Compound & Method & Remark & Result \\
\hline
Ge–As–Se glass (6 at.% Ge, 11 at.% As and 83 at.% Se) & DFT (r2SCAN) & a learned potential made the glass & static dielectric constant ε_0 8.42 \\
As–Te glass (14 at.% As and 86 at.% Te) & r2SCAN+rVV10 & a learned potential made the glass & mean coordination number 2.35; formation energy per atom 0.123 eV per atom \\
La-Si-O-N glass (cation ratio La:Si = 51:49, N/(N+O) = 0.33) & DFT (r2SCAN) & a learned potential made the glass & calculated bandgap with tail states 3.05 eV \\
Ge–Sb–Se glass (13 at.% Ge, 28 at.% Sb and 59 at.% Se) & r2SCAN with HSE06's shift & a learned potential made the glass & optical constant n at 1550 nm 3.122 \\
In₀.₆₉Sn₀.₁₉W₀.₀₇Mg₀.₀₅Ox glass & DFT (r2SCAN) & a learned potential made the glass & static dielectric constant ε_0 15.3 \\
amorphous In50Hf26Zr24 oxide & DFT (r2SCAN) & a learned potential made the glass & static dielectric constant ε_0 19.7 \\
La₀.₄₆Si₀.₃₅Ti₀.₁₉Ox glass & r2SCAN+rVV10 & a learned potential made the glass & density ρ 4.741 g/cm³; E 81.0 GPa; mean cation coordination number 5.82; bond length averaged over all bonds 2.197 Å; formation energy per atom -3.45 eV per atom \\
amorphous In47Zn32Si13Sn8 oxide & r2SCAN+rVV10 & a learned potential made the glass & density ρ 5.935 g/cm³; E 105 GPa; mean cation coordination number 4.99; bond length averaged over all bonds 2.047 Å; formation energy per atom -1.91 eV per atom \\
Si-Al-B-Sr-O-N glass (cation ratio Si:Al:B:Sr = 58:15:14:13, N/(N+O) = 0.58) & DFT (r2SCAN) & a learned potential made the glass & static dielectric constant ε_0 8.40 \\
amorphous Ge48As13Te39 & r2SCAN with HSE06's shift & a learned potential made the glass; this method failed a lab check: Tauc gap, between like materials & calculated Tauc gap 0.392 eV \\
Hf-Si-Al-O-N glass (cation ratio Hf:Si:Al = 74:19:7, N/(N+O) = 0.48) & r2SCAN with HSE06's shift & a learned potential made the glass & calculated Tauc gap 3.63 eV; optical constant n at 633 nm 2.283 \\
In₀.₇₁Si₀.₂₉Ox glass & r2SCAN with HSE06's shift & a learned potential made the glass & optical constant n at 633 nm 1.904 \\